Formula & System & Theory & Remark & BE(O 1s) relative to E_vac of the surface prior to adsorption (single-line experimental calibration) [eV] & O 1s binding energy shift relative to the substrate peak [eV] \\
\hline
hydroxylated monoclinic HfO2(001), with 7.6 bridging OH per nm² & surface O atom (bonded to H and 2 Hf; donating an H bond to F; 0.2 Å below the adsorbate-free surface's top heavy atom) beside reacted F2 (split into 2 × F (on Hf)), coverage 0.95 per nm² & PBEsol ΔSCF on r2SCAN+rVV10 geometries & its lab check passed, but had no case like this; other products may be lower & 536.73 & 1.32 \\